First-principles data

Within vdW-DF-cx, B2 GdRh is found to have a spin magnetic moment μS on the gadolinium atom of 6.95 μ_B and a spin magnetic moment μS on the rhodium atom of 0.06 μ_B. Within revPBE+D3, GdAlO3 perovskite [Pnma] is found to have a spin magnetic moment μS on the gadolinium atom of 6.80 μ_B. In the lab, it shows an ordered moment of 6.1 μB (for Gd, below 0.83 of the Néel temperature, neutron diffraction). intermetallic GdRu2 [P6_3/mmc, no. 194] was studied in r2SCAN+rVV10, where its spin magnetic moment μS on the gadolinium atom equals 7.17 μ_B and its spin magnetic moment μS on the ruthenium atom equals 0.61 μ_B. Within vdW-DF3-opt2, the gadolinium carbide GdC2 [I4/mmm, no. 139] is found to have a spin magnetic moment μS on the gadolinium atom of 6.81 μ_B.